First-principles data

* 2H-MoTe2 (P63/mmc), interstitial K: HSE06 nearest-neighbor K-Te distance (charge state +1) 2.97 Å, nearest-neighbor K-Te distance (charge state 0) 2.97 Å